Computed values

crystal  space group  system  method  remark  result
Ga5PAs4  Cm  neutral As vacancy (site 1 of 4), 30-atom cell  HSE06  doubtful  net spin magnetic moment per cell 0.000 Bohr magnetons; maximum local spin moment 0.000 Bohr magnetons
Zr₄H₇O  P4̄3m  Sc-on-Zr substitution, 1 in 8  PBE  -  substitution energy E_sub -0.66 eV
Ga₂PAs (100) surface  Pmn2₁  7.9 Å film  PBE  -  surface energy per unit area 0.54 J m⁻²
2H-silver (0001) surface  -  4.7 Å film  SCC-DFTB (tight binding)  -  electronic density of states near the Fermi level (within about 0.2 eV) 0.353 states/eV per atom